Task: estimate the r2SCAN meta-GGA result for the (110) surface plane of high-temperature clinoenstatite (magnesium metasilicate) [C2/c].
Answer: specific surface energy 1.05 J m⁻²

Q: What does r2SCAN meta-GGA give for the (011) surface of Ga2TiO5 [Cmcm]?
A: The specific surface energy is 0.85 J m⁻².

Q: What does r2SCAN meta-GGA give for the (11-20) surface plane of hexagonal Ti6Si2B [P-62m]?
A: The specific surface energy is 2.40 J m⁻².

Q: What does r2SCAN meta-GGA give for the (110) surface plane of monoclinic HfZrO [P21/c]?
A: The specific surface energy is 2.10 J m⁻².

Q: What does r2SCAN+U give for the (10-1) surface plane of monoclinic barium trimolybdate (BaMo3O10) [P21/c]?
A: The specific surface energy is 0.35 J m⁻².

Q: What does r2SCAN meta-GGA give for the (21-30) surface of YPt2In [P63/mmc]?
A: The specific surface energy is 1.38 J m⁻².

Task: estimate the r2SCAN+U result for the (01-12) surface plane of rhombohedral NiGeF6 [R-3].
Answer: specific surface energy 0.49 J m⁻²

Q: What does r2SCAN meta-GGA give for the (11-20) surface plane of rhombohedral SrRh12B6 [R-3m]?
A: The specific surface energy is 2.09 J m⁻².